First-principles data

When RbLi2CrO4 [I-42m] (no spin) is calculated with DFT-r2SCAN, the density of states within about 0.4 eV of the Fermi level is 0.653 states/eV per atom and the energy relative to the ferromagnetic start is 558.5 meV per Cr atom.